H-capped Si(100)-(2×1) dimer surface, one H per dimer atom, after I substitution of 6.8 H per square nanometre, removal of one surface atom as SiI2(g), 1.18 nm² cell / rev-vdW-DF2//r2SCAN+rVV10 (remark: not checked against measurements; an upper bound) / removal energy (at the easiest site found, with any ligands taken from the surface): 4.49 eV
F-covered amorphous SiO2 (4.1 F atoms/nm²), reaction Si* + F* + HNMe2(g) → Si(NMe2)* + HF(g) at a top Si atom (originally bonded to 3 O and 1 F), 1.45 nm² cell / HSE06-D3(BJ)//r2SCAN+rVV10 (remark: not checked against measurements; a state may be metastable; one patch of a glass that a learned potential made) / reaction energy of the ligand's uptake: 0.64 eV
monoclinic HfO2, Cu_i, charge +3 / DFT-r2SCAN / Bader charge of O (one atom 3.4 Å from the defect's centre): -1.35 e / Bader charge of O (mean over 2 atoms 4.1 Å from the defect's centre): -1.34 e
isolated Fe⁰–Pb⁰ atom pair, lowest electronic state found, spin-unrestricted / scalar-relativistic r2SCAN (remark: spin-contaminated, so the true ground state's may differ) / net number of unpaired spins (1.2 Å apart): 2 / net number of unpaired spins (1.3 Å apart): 0.00 / net number of unpaired spins (1.4 Å apart): 2 / net number of unpaired spins (1.5 Å apart): 2 / net number of unpaired spins (1.6 Å apart): 2 / net number of unpaired spins (1.8 Å apart): 2
an isolated pair of neutral Cu and Re atoms, lowest electronic state found, head-on collision, by centre-of-mass energy / scalar-relativistic ωB97M-V (remark: not checked against measurements; lacks spin-orbit coupling, which matters here) / distance of closest approach (at 1 eV): 1.951 Å / distance of closest approach (at 3 eV): 1.811 Å / distance of closest approach (at 10 eV): 1.588 Å / distance of closest approach (at 30 eV): 1.344 Å / distance of closest approach (at 100 eV): 1.083 Å
Pca2₁ HfO2 with 6.25% Cr on cation sites, compensated by vacancies on 1.56% of O sites, stress-free, one quasi-random Hf30Cr2O63 cell / DFT (LDA) (remark: not checked against measurements) / mean optical permittivity: 5.28
NH2N adsorbed on Mo(110) / r2SCAN+rVV10//rev-vdW-DF2 (remark: the same calculation in rev-vdW-DF2 missed its lab check) / formation energy (against NH3(g) and H2(g)): -0.26 eV
Al in place of one N atom 4.8 Å below the N-terminated ε-TaN(10-11) surface / r2SCAN+rVV10 on rescaled rev-vdW-DF2 geometries (remark: the same calculation in rev-vdW-DF2 missed its lab check on pure metals) / substitution energy (Al taken from solid Al, N returned to gaseous NH3 minus 3/2 H2): 8.52 eV
non-crystalline In–Ga–Zn oxide with [In]:[Ga]:[Zn] = 2:2:1, Ga atom (bonded to 5 O; 3.16 Å from the defect) at interstitial H (charge +1; as a hydroxyl; nearest metals Ga at 2.4 Å, Ga at 2.4 Å, In at 2.9 Å, In at 3.1 Å and Ga at 3.1 Å) / DFT-r2SCAN (remark: such values missed their lab check; a learned potential made the glass) / quadrupole coupling C_Q of ⁷¹Ga: 8.9 MHz / field-gradient asymmetry η: 0.27
CH3O-covered Ir(111), 1.03 nm² cell / RPBE//rev-vdW-DF2 / mean formation energy per adsorbate (1.0 per nm², against CH4(g), H2O(g) and H2(g)): 1.99 eV / mean formation energy per adsorbate (2.9 per nm², against CH4(g), H2O(g) and H2(g)): 1.93 eV / mean formation energy per adsorbate (4.8 per nm², against CH4(g), H2O(g) and H2(g)): 1.97 eV / mean formation energy per adsorbate (5.8 per nm², against CH4(g), H2O(g) and H2(g)): 1.99 eV / mean formation energy per adsorbate (6.8 per nm², against CH4(g), H2O(g) and H2(g)): 2.01 eV / mean formation energy per adsorbate (7.8 per nm², against CH4(g), H2O(g) and H2(g)): 2.11 eV
amorphous InGaZnO4 of low density (5.53 g/cm³), O atom (neighbours Zn at 1.87 Å (which has 4 O), In at 2.03 Å (4 O), In at 2.09 Å (4 O); 2.02 Å from the defect) at an O vacancy holding one H (charge 0; as H on metal; the missing O was bonded to 3 In and 1 Zn; nearest metals In at 1.8 Å, Zn at 2.2 Å, In at 2.5 Å, In at 2.7 Å and In at 2.8 Å) / HSE06 on r2SCAN geometries (remark: a learned potential made the glass; it may ionize in a larger cell; this form is never the stable one in HSE06) / net s spin on the atom (in its PAW sphere): 0.004 electrons / net p spin on the atom (in its PAW sphere): 0.053 electrons
Si3H8* + Cl* → SiH3SiH2SiH2* + HCl* on the Si-terminated TiSi(210) surface (b < c < a) / RPBE//rev-vdW-DF2 (remark: not checked against measurements; an adsorbate has partly split) / reaction energy (each species adsorbed separately): 0.89 eV
the gas-phase reaction MoO2Cl2 + C6H5OH → MoO2(OC6H5)Cl + HCl, second reactant: a molecular model of a phenolic hydroxyl; surface modeled: an oxidised carbon mask, or a resist / PW6B95-D3(BJ)//ωB97X-D3(BJ) (remark: not checked against measurements) / reaction enthalpy at 298 K: 12.8 kJ/mol
tetragonal P42/nmc HfO2 with Mg substituting 3.12% of the cation sites and charge-compensating vacancies on 1.56% of the O sites, clamped to the polar phase's (001) plane at -1% biaxial strain, in its own lowest orientation, one quasi-random Hf31MgO63 cell / HSE06 on r2SCAN+rVV10 geometries (remark: the same calculation in r2SCAN+rVV10 missed its lab check; the tetragonal cell is distorted, and is tetragonal only on average) / energy relative to the polar Pca21 film: 50.6 meV per formula unit
Ti(HBr)NBr3* dissociation into TiNBr3* and HBr* on the N/Ti-terminated TiN(100) surface / harmonic transition-state theory on r2SCAN+rVV10//rev-vdW-DF2 (remark: the same calculation in rev-vdW-DF2 missed its lab check on barriers; freeing the products takes more than this barrier; only an estimate, as no saddle converged; a reactant or product has no intact minimum) / log10 of the forward rate constant in s⁻¹ (200 °C): 10.1 / log10 of the forward rate constant in s⁻¹ (300 °C): 10.5 / log10 of the forward rate constant in s⁻¹ (400 °C): 10.7
the Al adatom on La-terminated C15 Al2La(331), ideal cut, lowest-energy termination / r2SCAN + transition-state theory with r2SCAN vibrations (remark: this method missed its lab check on pure metals' adatoms; uses lower magnetic states in which it wasn't relaxed; this ideal face wouldn't be stable in equilibrium) / log10 of the defect's own diffusion coefficient in cm²/s at 300 °C (along [-110]): -8.6
one Al atom filling a single Ni vacancy 1.7 Å beneath the Ni/Si-terminated (111) facet of NiSi, axes b < a < c / RPBE on rescaled rev-vdW-DF2 geometries (remark: the same calculation in rev-vdW-DF2 missed its lab check on pure metals; metastable, as a structure with a displaced host atom lies lower) / substitution energy (Al taken from solid Al, Ni returned to ferromagnetic solid Ni): 1.46 eV / segregation energy (from the like site 4.0 Å deep, negative if this site is favored): -0.34 eV
amorphous indium gallium oxide with an atomic In:Ga ratio of 2:1, O atom (bonded to 3 In and 1 Ga at 1.95 to 2.39 Å), defect-free, quenched sample 2 / r2SCAN with semicore states (remark: such values missed their lab check; a learned potential made the glass) / quadrupole coupling C_Q of ¹⁷O: 2.62 MHz
gas-phase negative ion formation via e⁻ + SeO2Cl2 → SeOCl2⁻ + O / B2GP-PLYP-D3(BJ)//ωB97X-D3(BJ) (remark: not checked against measurements) / thermochemical threshold energy at 0 K: -0.69 eV
the reaction BBB* → B2* + B* on Ru(0001) / r2SCAN+rVV10//rev-vdW-DF2 (remark: the same calculation in rev-vdW-DF2 missed its lab check) / activation barrier from the adsorbed reactant: 0.87 eV
alpha-Al2O3 (R-3c), F_O-v_Al pair, charge 0, spin 1, about C1 symmetry, nucleus: O with 3 Al at 1.87 to 1.94 Å, with the most spin, mean of 2 alike / DD-PBE0 on HSE06 geometries / isotropic ¹⁷O hyperfine coupling a: -27.6 MHz / axial ¹⁷O hyperfine coupling b (A∥ = a + 2b): -63.6 MHz / quadrupole coupling eQVzz/h of ¹⁷O: -13.9 MHz / net spin on the atom (in its Voronoi cell): 0.823 electrons
peroxide state of self-trapped holes (charge +2) in amorphous In-Zn oxide with cation ratio In:Zn = 1:3, mean over sites at the top of the valence band, Fermi level at the conduction band minimum, against the perfect film / DD-PBE0 (remark: a learned potential made the glass; not checked against measurements, and a related check on crystals missed) / formation energy (charge +2): 3.17 eV
the reaction WCl5* → WCl4* + Cl* on Si-terminated tetragonal WSi2(112) precovered with 14.5 Si per nm², 1.24 nm² cell / RPBE//rev-vdW-DF2 (remark: the search may have missed a lower arrangement of the layer) / activation barrier from the adsorbed reactant: 0.03 eV / energy of the transition state relative to the gas-phase reactant: -1.19 eV / energy of the transition state less that on the clean surface, both relative to the gas: 0.16 eV
WN (Pm-3m), interstitial Ag / RPBE on r2SCAN geometries (remark: not checked against measurements; it pushes an atom of W off its site) / solution energy (against bulk Ag): 5.03 eV
W (110), bare, reaction Hf(NO3)4 → HfN4O12* (with its ring open) at a full inhibitor layer of acetylacetone (enol) (bound by Hacac → C5H7O2* + ½ H2; 2.7 per nm²), less one molecule per cell,, 1.48 nm² cell, gas at 10 Pa / transition-state theory on r2SCAN+rVV10 (remark: not checked against measurements; an upper limit; its electronic state is in doubt; other bonds change too; with estimated vibrations) / log10 of the net rate per site in s⁻¹, ignoring competing reactions (150 °C): 4.1 / log10 of the net rate per site in s⁻¹, ignoring competing reactions (250 °C): 4.0 / log10 of the net rate per site in s⁻¹, ignoring competing reactions (350 °C): 4.0
clean GaAs(110) surface with an adsorbed Al_5 cluster, lowest heaped or upright form / r2SCAN+rVV10 / shortest Al-Al distance within the cluster: 2.49 Å / shortest distance to a surface As atom: 2.59 Å / net Hirshfeld spin moment on the cluster: 0.7 μB / adhesion energy against the free cluster frozen in this shape (positive if bound): 6.50 eV
hydroxylated β-Ga2O3(010) (initially 5.8 terminal and 5.8 bridging OH/nm²) with 8.7 OH/nm² replaced by F, 1.37 nm² cell / HSE06//r2SCAN+rVV10 (remark: a rebuilt layer, which a real surface needn't reach) / highest occupied level of the slab's upper half (relative to vacuum): -9.51 eV / lowest unoccupied level of the slab's upper half (relative to vacuum): -4.78 eV
Cu (111), bare, reaction MoCl5 → MoCl4* + Cl* at a full inhibitor layer of acetic acid (bound by AcOH → C2H3O2* + ½ H2; 6.7 per nm²), 1.48 nm² cell, gas at 10 Pa / transition-state theory on rev-vdW-DF2//r2SCAN+rVV10 (remark: not checked against measurements; the inhibitors move aside, over an unknown barrier; with estimated vibrations) / log10 of the reverse rate constant in s⁻¹ (400 °C): 4.0
gas-phase reaction Al(C2H5)2(hfac) → Al(CF2C(O)CHC(CF3)O)(C2H5) + CH3CH2F, hfac: hexafluoroacetylacetonate / PBE0-D3(BJ) (remark: not checked against measurements) / reaction enthalpy at 298 K: 111.5 kJ/mol / reaction entropy at 298 K and 1 bar: 177 J/(mol K)
amorphous sp²-BN, reaction B-N + NH3 → B-NH2 + H-N of one molecule with one B-N bond, at one 1.5 Å bond picked as typical, with the attacked B bonded to 3 N, and the leaving N to 3 B at angles of 114° and 115° to the bond / transition-state theory on r2SCAN+rVV10 (remark: not checked against measurements; the glass is a bond-switching model; other bonds change too; the highest of 2 saddles; no tunnelling or back reaction) / log10 of the rate per bond in s⁻¹ (in equilibrium with the gas at 1 bar, 400 °C): -10.6 / log10 of the rate per bond in s⁻¹ (in equilibrium with the gas at 1 bar, 900 °C): -4.1
AlN, As_Al, charge -1, spin 1/2, about Cs symmetry, nucleus: Al with 4 N at 1.82 to 1.91 Å, 3.43 Å from the atom with the most spin / DD-PBE0 on HSE06 geometries (remark: this charge is never the stable one; the isotropic part lacks core polarization) / isotropic ²⁷Al hyperfine coupling a: -6.18 MHz / axial ²⁷Al hyperfine coupling b (A∥ = a + 2b): 1.05 MHz
non-crystalline In–Ga–Zn oxide with [In]:[Ga]:[Zn] = 5:1:3, In atom (bonded to 6 O at 2.11 to 2.40 Å) (the lower in coupling of 2 such), defect-free, quenched sample 1 / DFT-r2SCAN (remark: such values missed their lab check, which had only other elements; a learned potential made the glass; the sign means little, as η is near 1) / quadrupole coupling C_Q of ¹¹⁵In: 46 MHz / field-gradient asymmetry η: 0.98